Computed values

B_Si near the interface of SiO₂ with the polar (0001) and (000-1) faces of 4H-SiC (SiC side of interface 2 between C-face 4H-SiC(0001̄) and SiO₂, depth 1.5 Å, site with bonds to 4 C) was studied in TASK (remark: one site in one model; the same calculation in HSE06 missed its lab check), where its defect level (+1/0) above E_V of 4H-SiC equals 0.44 eV and its defect level (0/-1) above E_V of 4H-SiC equals 0.67 eV.
substitutional Si on the C site near the Al₂O₃/4H-SiC(0001) interface (0.5 Å into 4H-SiC from interface 2, the C face (0001̄) against Al₂O₃, site bonded to 1 O + 3 Si) was studied in r2SCAN (remark: one site in one model; a metastable level in HSE06; involves a charge that breaks a bond of the interface's own; not converged with the cell's size; the same calculation in HSE06 missed its lab check), where its defect level (0/-1) above E_V of 4H-SiC equals 1.22 eV and its defect level (-1/-2) above E_V of 4H-SiC equals 0.94 eV.